When CoAl (Pm-3m) (in tension along [100], other stresses relaxed) is calculated with r2SCAN (remark: run without spin, though a magnetic state lies lower at the highest stress; past the first instability in r2SCAN), the interatomic distance for the most elongated Co–Co neighbor pair under 57.5% tensile strain is 4.441 angstrom, the interatomic distance for the most elongated Co–Co neighbor pair under 60% tensile strain is 4.512 angstrom, the interatomic distance for the most elongated Co–Co neighbor pair under 62.5% tensile strain is 4.582 angstrom, the interatomic distance for the most elongated Co–Co neighbor pair under 65% tensile strain is 4.653 angstrom, the interatomic distance for the most elongated Co–Co neighbor pair under 67.5% tensile strain is 4.723 angstrom and the interatomic distance for the most elongated Co–Co neighbor pair under 70% tensile strain is 4.794 angstrom.
When hexagonal cobalt (No. 194) (relaxed [0001] tensile loading at a fixed hydrostatic pressure of 4 GPa, with the pressurized crystal as the stress and strain reference) is calculated with PBEsol, the interatomic distance for the most elongated Co–Co neighbor pair under 0% tensile strain is 2.427 angstrom, the interatomic distance for the most elongated Co–Co neighbor pair under 1% tensile strain is 2.441 angstrom, the interatomic distance for the most elongated Co–Co neighbor pair under 2.5% tensile strain is 2.463 angstrom, the interatomic distance for the most elongated Co–Co neighbor pair under 5% tensile strain is 2.500 angstrom, the interatomic distance for the most elongated Co–Co neighbor pair under 7.5% tensile strain is 2.538 angstrom and the interatomic distance for the most elongated Co–Co neighbor pair under 10% tensile strain is 2.577 angstrom.